DFT results

Task: estimate the rev-vdW-DF2 result for CH3OH on Rh(111) with 9.9 preadsorbed F atoms per nm² (1.01 nm² cell).
Answer: d(O_ads–Rh_surf), shortest 2.09 Å, longest C–H bond in the adsorbed species 1.10 Å, adsorbate C–O bond length 1.45 Å and adsorbate O–H bond length 1.01 Å